Simulation summary

crystal, system, method, remark, result
bare Ru(0001), "reaction [C5H6O2]H* + Hf(OtBu)4 → [C5H6O2]Hf(OtBu)3* + tBuOH (Hf(OtBu)4 = tetrakis(tert-butoxo)hafnium) at a full inhibitor layer of acetylacetone (enol) (bound by Hacac → C5H7O2* + ½ H2; 2.5 per nm²), 1.57 nm² cell", r2SCAN+rVV10, -, "min of the two reacting H-O distances at the TS 1.11 Å; TS H···O distance, longer reacting contact 1.33 Å; min of the two reacting Hf-O distances at the TS 2.10 Å; TS Hf···O distance, longer reacting contact 2.41 Å"
amorphous SiO₂ surface bearing 4.1 OH groups per nm², "reaction O-H* + RuO4 → O-RuO3(OH)* at a full inhibitor layer of pivalic acid (bound by tBuCOOH + OH* → C5H9O2* + H2O; 2.8 per nm²), less one molecule per cell,, 1.45 nm² cell", r2SCAN+rVV10, one patch of a glass that a learned potential made; the slab has a lower form, "min of the two reacting H-O distances at the TS 1.10 Å; TS H···O distance, longer reacting contact 1.34 Å; length of the reacting Ru–O bond in the transition-state structure 2.26 Å"